Simulation summary

According to r²SCAN, a Zn atom (with a share of the trapped electrons; neighbours O at 1.94, 2.01 and 2.16 Å; nearest metal Ga at 2.53 Å; 1.73 Å from the defect) at an O vacancy with one H 2.5 Å away (charge -1; as H on metal; the missing O was bonded to 1 Ga and 2 Zn; the metals nearest to the vacant site are Ga at 1.6 Å, Zn at 1.7 Å, Zn at 2.2 Å, Ga at 2.9 Å and Ga at 3.3 Å) in a-Ga-Zn-O (cation ratio Ga:Zn = 1:1) (remark: a learned potential made the glass; metals trap two of the electrons) has a defect-induced increase in the s-electron population of the atom's sphere of 0.08.
At the r²SCAN level, an In atom (with a share of the trapped electrons; neighbours O at 2.17, 2.25, 2.26 and 2.42 Å; nearest metal Zn at 2.65 Å; 3.68 Å from the defect) at an O vacancy holding one H (charge -1; as H on metal; the missing O was bonded to 3 In and 1 Zn; nearest metals In at 2.0 Å, In at 2.1 Å, Zn at 2.4 Å, Zn at 3.2 Å and Zn at 3.2 Å) in a-InGaZnO (In:Ga:Zn = 2:1:3) (remark: a learned potential made the glass; it may ionize in a larger cell; metals trap two of the electrons, and in HSE06 such forms are almost never as stable as charge +1; includes a lasting rearrangement of the glass) shows a defect-induced increase in the s-electron population of the atom's sphere of 0.20.